With HSE06 on r²SCAN+rVV10 geometries, we obtain for an unsupported (100) nanosheet comprising 6 cationic layers of orthorhombic Pbcn-HfO2 (clean surfaces, biaxial strain ε = +1.5%, indices of the 4.9 × 5.7 × 5.2 Å bulk cell) (remark: not checked against measurements) a surface energy (mean of both faces, relative to the equally strained crystal) of 1.80 J/m², a ΔE vs. unstrained bulk m-phase (P21/c) of 644.6 meV per cation, an energy of the corresponding bulk at the same strain with respect to unstrained monoclinic (P21/c) bulk of 71.8 meV per cation and an abs. face-to-face vacuum-level offset of 0.00 eV. With r²SCAN+rVV10, we obtain for a free-standing (001) film of 6 cation layers cut from non-polar orthorhombic (Pbcn) ZrO2 (indexed on a 5.0 × 5.6 × 5.2 Å cell, with 1 H2O taken up on each face per 28 Å² cell) (remark: this method missed its lab check; the Pbcn crystal isn't quite a minimum; it may have no barrier to the lower form; only metastable) a surface energy (mean of both faces, relative to the crystal and free H2O at 0 K) of 0.89 J/m².